Simulation summary

We ran BLYP on SiAl7 (P4/mmm) (remark: without LO-TO splitting) and found that its top optical phonon is 282 cm⁻¹.
We ran GGA-PBE on orthorhombic ordered Sn0.5Ge0.5O2 (#65) (-3% uniaxial strain along [001]) and found that its lowest optical phonon at the zone centre (negative if imaginary) is 41.94 cm⁻¹.
We ran GGA-PBEsol on trigonal ordered Ga0.5In0.25Al0.25Sb (#156) and found that its volume is 30.3 Å³ per atom.
When trigonal AlBIn2N4 (#156) (at 8 GPa) is calculated with GGA-PBEsol, the lattice constant a is 3.130 Å, the lattice constant c is 10.54 Å, the density is 6.003 g/cm³, the mean distance to the nearest neighbour is 1.805 Å and the mean distance from the In site to its 4 nearest neighbours is 2.065 Å.
When NaAlTe2 (I4/mcm) is calculated with HSE06 hybrid DFT, the theoretical band gap is 1.96 eV.
We ran r2SCAN meta-GGA on trigonal MoN4Nb2Zr (#156) (on the lattice of ZrW2MoN4) and found that its density of states within about 0.2 eV of the Fermi level is 0.273 states/eV per atom.
We ran GGA-PBEsol on LiNbO3-type O3SnZn (-1% uniaxial strain along [11-20]) and found that its volume is 11.3 Å³ per atom.
When orthorhombic CaMnO6SrTi (#47) is calculated with GGA-PBEsol, the volume is 11.0 Å³ per atom.
When a sheet of BiSbTe3 (+1% biaxial strain in its plane) is calculated with GGA-PBEsol, the theoretical band gap is 0.64 eV.
When monoclinic ordered Sc0.75In0.25N (#12) (-1.5% biaxial strain in the (001) plane) is calculated with GGA-PBE, the longest distance from N to its first shell of neighbours is 2.368 Å and the strain normal to the (001) plane is 1.012 %.
We ran PBE+U on orthorhombic AgKO3V (#63) and found that its lattice constant a is 6.166 Å, its lattice constant b is 11.14 Å and its lattice constant c is 5.500 Å.
When cubic ordered Mg2Sn0.5Si0.5O4 (#216) is calculated with rigid-ion Morse (force field), the shear modulus (Hill average) is 57.56 GPa, the Young's modulus (Hill average) is 153.0 GPa, the elastic constant C11 is 202.7 GPa, the elastic constant C12 is 122.7 GPa, the elastic constant C44 is 73.44 GPa and the Poisson's ratio (Hill average) is 0.329.